Crystal, Symmetry, System, Method, Remark, Density of electronic states g(E) within roughly 0.2 eV on either side of the Fermi level [states/eV per atom]
CaBi2, Cmcm, "(001) surface, 6.8 Å film", DFT (PBEsol), doubtful, 0.937
ordered TiGe0.5Si1.5, No. 5, "(100) facet, d_slab = 6.3 Å", DFT (LDA), -, 0.662